PBEsol run on Nb2InAlO8 (Cm, #8) finished: vL (polycrystal) = 7.103 km/s, vt (polycrystal) = 3.355 km/s, Debye characteristic temperature from elastic data = 477.9 K
PBEsol run on Ni2CaLa2 (Cmmm, #65) finished: vL (polycrystal) = 3.311 km/s, vt (polycrystal) = 1.628 km/s, Debye characteristic temperature from elastic data = 185.1 K